formula & system & functional & remark & result \\
\hline
amorphous In-Zn-O with In:Zn = 5:1 & O atom (bonded to 3 In; to 4 In without the defect; 3.82 Å from the defect) at interstitial H (charge -1; as a hydroxyl; nearest metals In at 2.6 Å, In at 2.8 Å, In at 2.8 Å, In at 2.8 Å and In at 2.8 Å) & r²SCAN & such values missed their lab check; a learned potential made the glass; it may ionize in a larger cell; metals trap two of the electrons, and in HSE06 such forms are almost never as stable as charge +1; includes a lasting rearrangement of the glass & quadrupole coupling C_Q of ¹⁷O 5.04 MHz; field-gradient asymmetry η 0.52 \\
amorphous In-Ga-O with In:Ga = 2:1 & O atom (bonded to 3 In; 3.34 Å from the defect) at an O vacancy holding one H (charge +1; as H on metal; the missing O was bonded to 2 In and 1 Ga; nearest metals Ga at 2.0 Å, In at 2.1 Å, In at 2.2 Å, In at 3.4 Å and In at 3.6 Å) & r²SCAN & such values missed their lab check; a learned potential made the glass; includes a lasting rearrangement of the glass & quadrupole coupling C_Q of ¹⁷O 4.28 MHz; field-gradient asymmetry η 0.70 \\
amorphous Ga-Zn oxide (Ga:Zn = 1:5) & O atom (bonded to 2 Ga and 1 Zn; 2.95 Å from the defect) at an O vacancy holding one H (charge +1; as H on metal; the missing O was bonded to 2 Ga and 1 Zn; nearest metals Ga at 1.7 Å, Zn at 2.0 Å, Ga at 2.9 Å, Zn at 3.1 Å and Ga at 3.4 Å) & r²SCAN & such values missed their lab check; a learned potential made the glass & quadrupole coupling C_Q of ¹⁷O 4.95 MHz; field-gradient asymmetry η 0.73 \\
In-Ga-Zn oxide (amorphous, 2:1:3 metal atomic ratio) & O atom (bonded to 1 In, 1 Ga and 1 Zn; 3.30 Å from the defect) at interstitial H (charge -1; as a hydroxyl; nearest metals Zn at 2.5 Å, Zn at 2.6 Å, Zn at 2.6 Å, Ga at 2.7 Å and In at 2.7 Å) & LAK on r2SCAN geometries & such values missed their lab check; a learned potential made the glass; it may ionize in a larger cell; metals trap two of the electrons, and in HSE06 such forms are almost never as stable as charge +1 & quadrupole coupling C_Q of ¹⁷O 4.32 MHz \\
amorphous In-Zn oxide (In:Zn = 1:3) & O atom (bonded to 2 In and 2 Zn at 1.89 to 2.19 Å), defect-free, quenched sample 6 & r2SCAN with semicore states & such values missed their lab check; a learned potential made the glass & quadrupole coupling C_Q of ¹⁷O 0.64 MHz \\
amorphous In-Ga oxide (In:Ga = 1:5) & O atom (bonded to 3 Ga; to 4 Ga without the defect; 2.93 Å from the defect) at an O vacancy holding two H (charge +2; as one H on metal and a hydroxyl; the missing O was bonded to 3 Ga; nearest metals Ga at 1.8 Å, Ga at 2.1 Å, Ga at 2.1 Å, Ga at 3.1 Å and Ga at 3.6 Å) & LAK on r2SCAN geometries & such values missed their lab check; a learned potential made the glass & quadrupole coupling C_Q of ¹⁷O 5.43 MHz \\
In-Ga-Zn oxide (amorphous, 2:3:1 metal atomic ratio) & O atom (bonded to 1 In, 1 Ga and 1 Zn; 3.61 Å from the defect) at interstitial H (charge -1; as H on metal; nearest metals Ga at 1.6 Å, In at 1.9 Å, Ga at 2.9 Å, In at 3.3 Å and Ga at 3.4 Å) & LAK on r2SCAN geometries & such values missed their lab check; a learned potential made the glass; usually not the lowest form at this charge; includes a lasting rearrangement of the glass & quadrupole coupling C_Q of ¹⁷O 5.54 MHz \\
non-crystalline InGaZnO₄ & O atom (bonded to 2 In, 1 Ga and 1 Zn; 3.66 Å from the defect) at an O vacancy holding one H (charge -1; as H on metal; the missing O was bonded to 3 In and 1 Zn; nearest metals In at 2.1 Å, In at 2.1 Å, In at 2.4 Å, Zn at 2.4 Å and Zn at 3.0 Å) & HSE06 on r2SCAN geometries & such values missed their lab check; a learned potential made the glass; it may ionize in a larger cell; metals trap two of the electrons, and in HSE06 such forms are almost never as stable as charge +1 & quadrupole coupling C_Q of ¹⁷O -3.78 MHz \\
amorphous Ga2O3 & O atom (bonded to 3 Ga; 3.99 Å from the defect) at an O vacancy (charge 0; the missing O was bonded to 3 Ga; nearest metals Ga at 1.4 Å, Ga at 1.7 Å, Ga at 2.3 Å, Ga at 3.0 Å and Ga at 3.6 Å) & HSE06 on r2SCAN geometries & such values missed their lab check; a learned potential made the glass & quadrupole coupling C_Q of ¹⁷O 4.02 MHz \\
amorphous In-Zn-O with In:Zn = 1:2 & O atom (bonded to 2 In and 2 Zn; 3.99 Å from the defect) at interstitial H (charge +1; as a hydroxyl; nearest metals Zn at 2.5 Å, Zn at 2.6 Å, Zn at 2.6 Å, Zn at 2.7 Å and Zn at 2.9 Å) & LAK on r2SCAN geometries & such values missed their lab check; a learned potential made the glass & quadrupole coupling C_Q of ¹⁷O -1.77 MHz \\
In-Ga-Zn oxide (amorphous, 3:2:1 metal atomic ratio) & O atom (bonded to 2 In and 1 Ga at 1.83 to 2.13 Å) (the lower in coupling of 2 such), quenched, defect-free, sample ID 5 & LAK on r2SCAN geometries & such values missed their lab check; a learned potential made the glass & quadrupole coupling C_Q of ¹⁷O 4.08 MHz \\
In-Ga-Zn oxide (amorphous, 1:1:2 metal atomic ratio) & O atom (bonded to 1 In and 2 Zn at 1.94 to 2.09 Å), quenched, defect-free, sample ID 7 & LAK on r2SCAN geometries & such values missed their lab check; a learned potential made the glass; the sign means little, as η is near 1 & quadrupole coupling C_Q of ¹⁷O 4.04 MHz \\
amorphous Ga-Zn-O with Ga:Zn = 1:2 & O atom (bonded to 4 Zn; 3.09 Å from the defect) at an O vacancy holding one H (charge -1; as H on metal; the missing O was bonded to 1 Ga and 2 Zn; nearest metals Zn at 1.4 Å, Ga at 1.6 Å, Zn at 2.3 Å, Zn at 3.2 Å and Zn at 3.3 Å) & HSE06 on r2SCAN geometries & such values missed their lab check; a learned potential made the glass; metals trap two of the electrons, and in HSE06 such forms are almost never as stable as charge +1 & quadrupole coupling C_Q of ¹⁷O 3.04 MHz \\
amorphous In-Zn-O with In:Zn = 2:1 & O atom (bonded to 3 In and 1 Zn at 2.01 to 2.26 Å), quenched, defect-free, sample ID 4 & r2SCAN with semicore states & such values missed their lab check; a learned potential made the glass & quadrupole coupling C_Q of ¹⁷O 1.19 MHz \\
amorphous In-Ga-O with In:Ga = 3:1 & O atom (bonded to 2 In and 1 Ga; 3.34 Å from the defect) at an O vacancy (charge +2; the missing O was bonded to 2 In and 1 Ga; nearest metals Ga at 2.1 Å, In at 2.5 Å, In at 2.7 Å, In at 3.1 Å and In at 3.2 Å) & LAK on r2SCAN geometries & such values missed their lab check; a learned potential made the glass & quadrupole coupling C_Q of ¹⁷O 4.84 MHz \\
amorphous In-Ga oxide (In:Ga = 1:1) & O atom (bonded to 1 In and 2 Ga; 3.10 Å from the defect) at an O vacancy (charge +2; the missing O was bonded to 1 In and 2 Ga; nearest metals Ga at 1.9 Å, Ga at 2.1 Å, In at 2.4 Å, In at 3.4 Å and In at 3.6 Å) & HSE06 on r2SCAN geometries & such values missed their lab check; a learned potential made the glass & quadrupole coupling C_Q of ¹⁷O 5.04 MHz \\
In-Ga-Zn oxide (amorphous, 5:1:6 metal atomic ratio) & O atom (bonded to 3 In at 2.09 to 2.13 Å), quenched, defect-free, sample ID 6 & r2SCAN with semicore states & such values missed their lab check; a learned potential made the glass & quadrupole coupling C_Q of ¹⁷O 4.22 MHz \\
In-Ga-Zn oxide (amorphous, 10:1:1 metal atomic ratio) & O atom (bonded to 2 In and 1 Ga; to 3 In and 1 Ga without the defect; 2.56 Å from the defect) at an O vacancy holding one H (charge +1; as H on metal; the missing O was bonded to 4 In; nearest metals In at 2.0 Å, In at 2.5 Å, In at 2.6 Å, In at 3.4 Å and In at 4.2 Å) & LAK on r2SCAN geometries & such values missed their lab check; a learned potential made the glass & quadrupole coupling C_Q of ¹⁷O 2.91 MHz \\
amorphous Ga-Zn-O with Ga:Zn = 1:1 & O atom (bonded to 1 Ga and 2 Zn; 1.57 Å from the defect) at interstitial H (charge +1; as a hydroxyl; nearest metals Zn at 2.5 Å, Ga at 2.5 Å, Ga at 2.5 Å, Ga at 2.6 Å and Zn at 2.8 Å) & r²SCAN & such values missed their lab check; a learned potential made the glass; includes a lasting rearrangement of the glass & quadrupole coupling C_Q of ¹⁷O -4.01 MHz; field-gradient asymmetry η 0.83 \\
amorphous Ga-Zn-O with Ga:Zn = 5:1 & O atom (bonded to 2 Ga and 1 Zn at 1.85 to 1.97 Å), quenched, defect-free, sample ID 5 & LAK on r2SCAN geometries & such values missed their lab check; a learned potential made the glass & quadrupole coupling C_Q of ¹⁷O 4.78 MHz \\
In-Ga-Zn oxide (amorphous, 1:3:2 metal atomic ratio) & O atom (bonded to 2 Ga and 1 Zn at 1.82 to 2.04 Å), quenched, defect-free, sample ID 8 & r2SCAN with semicore states & such values missed their lab check; a learned potential made the glass & quadrupole coupling C_Q of ¹⁷O 5.63 MHz \\
In-Ga-Zn oxide (amorphous, 4:1:1 metal atomic ratio) & O atom (bonded to 3 In; 3.05 Å from the defect) at an O vacancy (charge 0; the missing O was bonded to 3 In; nearest metals In at 1.7 Å, In at 2.1 Å, In at 2.5 Å, In at 3.1 Å and In at 3.1 Å) & HSE06 on r2SCAN geometries & such values missed their lab check; a learned potential made the glass; it may ionize in a larger cell & quadrupole coupling C_Q of ¹⁷O 4.71 MHz \\
amorphous Ga-Zn-O with Ga:Zn = 2:1 & O atom (bonded to 2 Ga and 2 Zn at 1.85 to 2.15 Å), quenched, defect-free, sample ID 3 & r2SCAN with semicore states & such values missed their lab check; a learned potential made the glass & quadrupole coupling C_Q of ¹⁷O -2.54 MHz \\
amorphous In-Ga-Zn oxide (In:Ga:Zn = 3:1:1) & O atom (bonded to 3 In; 3.56 Å from the defect) at interstitial H (charge +1; as a hydroxyl; nearest metals Zn at 2.3 Å, Zn at 2.5 Å, In at 2.6 Å, In at 2.8 Å and In at 2.8 Å) & HSE06 on r2SCAN geometries & such values missed their lab check; a learned potential made the glass; includes a lasting rearrangement of the glass & quadrupole coupling C_Q of ¹⁷O 5.32 MHz \\
amorphous In-Ga oxide (In:Ga = 1:2) & O atom (bonded to 3 In; 3.63 Å from the defect) at interstitial H (charge -1; as a hydroxyl; nearest metals Ga at 2.5 Å, In at 2.7 Å, Ga at 3.1 Å, In at 3.2 Å and Ga at 3.2 Å) & r²SCAN & such values missed their lab check; a learned potential made the glass; the structure isn't a minimum in HSE06; metals trap two of the electrons, and in HSE06 such forms are almost never as stable as charge +1; includes a lasting rearrangement of the glass & quadrupole coupling C_Q of ¹⁷O 4.58 MHz; field-gradient asymmetry η 0.60 \\
amorphous In-Zn oxide (In:Zn = 1:1) & O atom (bonded to 3 In and 1 Zn at 1.97 to 2.32 Å), defect-free, quenched sample 6 & LAK on r2SCAN geometries & such values missed their lab check; a learned potential made the glass & quadrupole coupling C_Q of ¹⁷O 2.35 MHz \\
non-crystalline In₂O₃ & O atom (bonded to 4 In; to 3 In without the defect; 2.81 Å from the defect) at two interstitial H from a split H2 (charge 0; as one H on metal and a hydroxyl; the metals nearest to either H are In at 1.7 Å, In at 2.7 Å, In at 2.8 Å, In at 2.9 Å and In at 3.2 Å) & HSE06 on r2SCAN geometries & such values missed their lab check; a learned potential made the glass; includes a lasting rearrangement of the glass; the sign means little, as η is near 1 & quadrupole coupling C_Q of ¹⁷O 3.16 MHz \\
In-Ga-Zn oxide (amorphous, 1:4:1 metal atomic ratio) & O atom (bonded to 3 Ga; 3.20 Å from the defect) at an O vacancy (charge +2; the missing O was bonded to 1 In, 1 Ga and 1 Zn; nearest metals Zn at 2.2 Å, In at 2.4 Å, Ga at 2.7 Å, Ga at 3.2 Å and Ga at 3.8 Å) & HSE06 on r2SCAN geometries & such values missed their lab check; a learned potential made the glass & quadrupole coupling C_Q of ¹⁷O 6.35 MHz \\